{"formula": "CH3 on the bare copper (111) surface", "case": "non-dissociative adsorption, θ = 1.14 nm⁻²", "xc": "rev-vdW-DF2", "min. d(C–Cu), adsorbate C to surface Cu [Å]": 2.23}